Simulation summary

Within AMSET without the carriers' screening of phonons (r2SCAN's bands fitted to HSE06's, with spin-orbit coupling), AgGaTe2 (I-42d) is found to have a relative contribution of polar optical phonons to hole scattering in the pure crystal at 600 K of 92 %, a p-type power factor anisotropy at 600 K (AMSET, best-axis peak over worst-axis value at the same doping) of 1.1, a (S²σ)_max for hole doping along the highest-PF axis (AMSET, T = 600 K) of 19.4 μW/(cm K²), an electrical conductivity σ computed with AMSET for 10¹⁹ cm⁻³ hole doping at 600 K of 69 S/cm and a hole drift mobility μ computed using AMSET at a carrier density of 10¹⁹ cm⁻³ and 600 K of 43 cm² V⁻¹ s⁻¹.

The (213̄0) surface of Co2 In3 Zr3 (P6̄2m) was studied in DFT (r2SCAN), where its surface energy per unit area equals 1.6 J/m^2.

Within G₀W₀@r2SCAN (with r2SCAN's spin-orbit coupling added), O20 Sn7 Ti3 (Cmmm) is found to have a minimum vertical band gap from one-shot GW with spin-orbit coupling of 4.16 eV and a computed G₀W₀+SOC gap difference E_g(direct) − E_g(fundamental) of 0.00 eV.

Within DFT (r2SCAN), Pd1 Si1 Y1 (Pmmn) is found to have a volume of 19 Å3/atom.